First-principles data

formula	space group	system	functional	remark	result
alpha-GaN	-	arsenic–arsenic defect pair (AsN–AsN), spin magnetic moments of 1 and 0 μB in charge states +1 and 0, respectively	HSE06 hybrid DFT	such energies were too low in their lab check	vertical photoluminescence energy for electron capture at charge +1 1.32 eV; Franck-Condon photoionization energy for electron release from charge 0 2.50 eV; classical (Franck-Condon) emission energy for radiative hole capture at charge 0 0.71 eV; vertical photoionization energy for hole emission from charge state +1 1.89 eV
zircon (ZrSiO4)	-	oxygen vacancy defect (VO), spin magnetic moments of 0 and 1 μB in charge states +2 and +1, respectively	HISS	one charge is never the lowest (negative U); such values missed their lab check	vertical photoluminescence energy for electron capture at charge +2 1.26 eV; Franck-Condon photoionization energy for electron release from charge +1 5.88 eV; classical (Franck-Condon) emission energy for radiative hole capture at charge +1 1.54 eV; vertical photoionization energy for hole emission from charge state +2 6.16 eV
monoclinic HfO2	P2_1/c	nitrogen–nitrogen defect pair (NO–NO), 3-fold Hf-coordinated O site (mean distance 2.08 Å) and 3-fold Hf-coordinated O site (mean distance 2.08 Å), total magnetic moment 2 μB for q = +2 and 1 μB for q = +1	r2SCAN meta-GGA	the spin is unsure; such energies were too low in their lab check	vertical photoluminescence energy for electron capture at charge +2 1.64 eV; Franck-Condon photoionization energy for electron release from charge +1 3.97 eV
zinc-blende CdTe	F-43m	Cu on Cd's site, net spin 1 μB at charge 0 and 0 μB at charge -1	HSE06 hybrid DFT	such energies were too low in their lab check	vertical photoluminescence energy for electron capture at charge 0 1.17 eV; vertical photoionization energy for hole emission from charge state 0 0.34 eV
beta-Si3N4	-	hafnium–oxygen defect pair (Hf_Si–O_i), spin magnetic moments of 0 and 1 μB in charge states 0 and -1, respectively	HISS	a lower electronic state was found; one charge is never the lowest (negative U); such values missed their lab check	vertical photoluminescence energy for electron capture at charge 0 0.42 eV; Franck-Condon photoionization energy for electron release from charge -1 6.55 eV; classical (Franck-Condon) emission energy for radiative hole capture at charge -1 0.08 eV; vertical photoionization energy for hole emission from charge state 0 6.20 eV
monoclinic Ga2O3	-	palladium dopant on a gallium site (PdGa), Ga sublattice position coordinated by 6 O atoms, mean separation 2.00 Å, total spin magnetization 1 μB (charge state 0), 2 μB (charge state -1)	r2SCAN meta-GGA	the host also self-traps holes; such energies were too low in their lab check	classical (Franck-Condon) emission energy for radiative hole capture at charge -1 1.37 eV
baddeleyite (ZrO2)	-	platinum dopant on a zirconium site (PtZr), overall spin moment 1 μB when the defect charge is -3, 0 μB when it is -4, metastable arrangement when it is -3	HISS	it has rearranged away from the named sites; one charge is never the lowest (negative U); the host also self-traps holes; such values missed their lab check	classical (Franck-Condon) emission energy for radiative hole capture at charge -4 3.07 eV; vertical photoionization energy for hole emission from charge state -3 5.95 eV
alpha-Ge	-	nitrogen–tin defect pair (NGe–SnGe), spin magnetic moments of 0 and 1 μB in charge states +1 and 0, respectively	r2SCAN meta-GGA	depends on the cell's size; such energies were too low in their lab check	vertical photoluminescence energy for electron capture at charge +1 0.31 eV; Franck-Condon photoionization energy for electron release from charge 0 0.37 eV; classical (Franck-Condon) emission energy for radiative hole capture at charge 0 0.08 eV; vertical photoionization energy for hole emission from charge state +1 0.13 eV